{"compound": "ordered Cs₀.₅Rb₀.₂₅K₀.₂₅CdSb", "space_group": "No. 12", "method": "DFT-r2SCAN", "remark": "doubtful: it includes the strain energy of another functional's geometry", "ΔH_mix relative to CsKCd₂Sb₂ (P3̄m1) and CsRbCd₂Sb₂ (P3̄m1) [meV atom⁻¹]": 1.675}